Task: estimate the HSE06 on r²SCAN geometries result for a Ga atom (bonded to 4 O; 3.93 Å from the defect) at an O vacancy holding one H (charge -1; as H on metal; the missing O was bonded to 1 In and 2 Ga; nearest metals Ga at 1.6 Å, In at 1.6 Å, Ga at 2.2 Å, In at 3.1 Å and Ga at 3.6 Å) in InGaZnO4 quenched into the amorphous state at 3 K ps⁻¹ (remark: such values missed their lab check; a learned potential made the glass; metals trap two of the electrons, and in HSE06 such forms are almost never as stable as charge +1).
Answer: quadrupole coupling C_Q of ⁷¹Ga 26.5 MHz